| Formula | Symmetry | Case | Functional | Remark | Migration barrier at a hydrostatic volume change of -1.5% [eV] | Migration barrier at a hydrostatic volume change of +1.5% [eV] | Migration barrier at -2% biaxial strain in the (001) plane [eV] | Migration barrier at +2% biaxial strain in the (001) plane [eV] | Migration barrier at -1% strain under uniaxial stress along [100] [eV] | Migration barrier at +1% strain under uniaxial stress along [100] [eV] |
|---|---|---|---|---|---|---|---|---|---|---|
| monoclinic hafnium(IV) oxide | P2<sub>1</sub>/c, monoclinic | B hopping between interstitial positions, path: the lowest for long-range travel along one line, charge +3 | r2SCAN meta-GGA | a rival form or path lies close; not checked against measurements | 0.433 | 0.664 | 0.760 | 0.344 | 0.499 | 0.588 |